First-principles data

r2SCAN meta-GGA run on P21/c monoclinic phase of ZrO₂ with Si dopants on 3.12% of cation sites and Ti co-dopants on 3.12%, fully relaxed, single Zr₃₀SiTiO₆₄ SQS (remark: not checked against measurements) finished: mean high-frequency relative permittivity = 4.83
DFT (PBEsol) run on P21/c monoclinic phase of HfO₂ with La dopants on 3.12% of cation sites and V co-dopants on 3.12%, fully relaxed, single Hf₃₀LaVO₆₄ SQS (remark: not checked against measurements) finished: mean high-frequency relative permittivity = 5.15
DFT-LDA run on anion-site Se-doped P21/c monoclinic HfO₂ at 6.25% of anion sites, relaxed lattice, Hf₃₂O₆₀Se₄ simulation cell (remark: not checked against measurements) finished: mean high-frequency relative permittivity = 5.59
r²SCAN+rVV10 run on HfO₂ in the polar orthorhombic Pca2₁ phase with Y on 6.25% of the cation sublattice, layered by filling adjacent cation planes ⊥ b in turn, and charge-compensating vacancies on 1.56% of O sites, relaxed lattice, Hf₃₀Y₂O₆₃ simulation cell (remark: not checked against measurements) finished: mean high-frequency relative permittivity = 4.67
HSE06 hybrid DFT run on P21/c monoclinic phase of Hf₀.₅Zr₀.₅O₂ with Ge dopants on 3.12% of cation sites and Ce co-dopants on 3.12%, fully relaxed, single Hf₁₅Zr₁₅GeCeO₆₄ SQS (remark: not checked against measurements) finished: mean high-frequency relative permittivity = 4.41
r²SCAN+rVV10 run on HfO₂ (monoclinic, P21/c) with an overall Y cation-site occupancy of 12.5%, a compensating O-site vacancy fraction of 3.12% and dopants filling in sequence consecutive cation planes parallel to the polar phase's ac plane, relaxed lattice, Hf₂₈Y₄O₆₂ simulation cell (remark: not checked against measurements) finished: mean high-frequency relative permittivity = 4.46
HSE06 hybrid DFT run on polar o-Hf₀.₅Zr₀.₅O₂ co-doped with cation-site La (12.5%) and anion-site F (6.25%), fully relaxed, single Hf₁₄Zr₁₄La₄O₆₀F₄ SQS (remark: not checked against measurements) finished: mean high-frequency relative permittivity = 4.37
DFT (PBEsol) run on sodium-doped HfO₂ in the polar Pca2_1 phase, Na on 6.25% of cation sites with compensating V_O on 4.69% of O sites, fully relaxed, single Hf₃₀Na₂O₆₁ SQS (remark: not checked against measurements) finished: mean high-frequency relative permittivity = 4.92
r²SCAN+rVV10 run on P21/c-phase HfO₂ with 3.12% of cation sites Al, 3.12% of cation sites Sc and 1.56% of O sites vacant to compensate charge, fully relaxed, single Hf₃₀AlScO₆₃ SQS (remark: not checked against measurements) finished: mean high-frequency relative permittivity = 4.53
HSE06 hybrid DFT run on Tm-doped m-ZrO₂ (P21/c), 6.25 cat% Tm, with 1.56% compensating O vacancies, fully relaxed, single Zr₃₀Tm₂O₆₃ SQS (remark: not checked against measurements) finished: mean high-frequency relative permittivity = 4.44